Calculated properties

Calculations on rhombohedral CdIn2SiO6 in R3, rhombohedral (+2.25% biaxial (0001) strain at constant perpendicular cell length) with B3LYP yield a theoretical smallest direct gap of 3.262 eV.
With PET-OMAD-S (machine-learned potential), we obtain for Ti2VMoN2 in Imm2 a lowest optical phonon at the zone centre (negative if imaginary) of 150.9 cm⁻¹.
With PET-OMat-S (machine-learned potential), we obtain for tetragonal FePt2Hg in P4/mmm, tetragonal a formation energy of -0.10 eV/atom.
Calculations on Cu2CdSiSSe3 in Cm (-0.8% uniaxial strain along [100]) with r2SCAN+rVV10 yield a volume of 21.2 Å³/atom.
With Stillinger-Weber (force field), we obtain for tetragonal HgZn4STe4 in I-4, tetragonal an elastic constant C44 of 29.21 GPa, a Poisson's ratio (Hill average) of 0.335, a longitudinal speed of sound in a polycrystal of 4.093 km/s, a transverse speed of sound in a polycrystal of 2.039 km/s and an elastic Debye temperature of 225.8 K.
With HSE06, we obtain for orthorhombic CuPSe in Pnma, orthorhombic (cell parameters taken from CuPS) a density of states within about 0.4 eV of the Fermi level of 0.093 states/eV per atom.
Calculations on rhombohedral Sc2SnTe in R3m, rhombohedral with HSE06 yield a formation energy of -0.92 eV/atom.
Calculations on cubic NaKHgTe in F-43m, cubic with r²SCAN yield a theoretical smallest direct gap of 1.786 eV.